Calculated properties

HISS predicts that Pd5Ag2Cu2Sn3 (space group #44) (+2.4% uniaxial deformation along [001]) has a calculated band gap of 0.00 eV.

optB86b-vdW predicts that Sr2PtHg (space group #160) has a DOS near EF (about ±0.2 eV) of 0.578 states/eV per atom.

DFT (PBEsol) predicts that BaPt3Cu2 (space group #191) has an atomic volume of 17.6 Å³ per atom.

mTASK gives Ag2ZnSnSTe3 (space group Cm) (+2% biaxial strain in the (001) plane) an energy at which optical absorption first reaches 10 per micrometre of 1.484 eV, a reflectance R at λ = 589 nm of 21.76 %, a refractive index at 589 nm of 2.538, an imaginary refractive index (589 nm) of 0.677, a refractive index at 193 nm of 2.056 and an imaginary refractive index (193 nm) of 1.803.

MS0 predicts that Sc3As4 (space group #220) has a calculated band gap of 0.00 eV.

DFT (r2SCAN) predicts that Ca2NbO3 (space group Immm) (on the lattice of Ca2VO3) has a mean nearest-neighbour distance of 2.284 Å and an average nearest-neighbor distance at the 6-coordinate Nb site of 2.281 Å.

MACE-MPA-0 (machine-learned potential) predicts that MnFe9CoPt (space group I4/mmm) (I4/mmm order with 100% unlike pairs) has an E_f of 0.01 eV per atom.

DD-RSH-CAM predicts that C10H6N2O4 (space group #2) has a calculated band gap of 4.16 eV.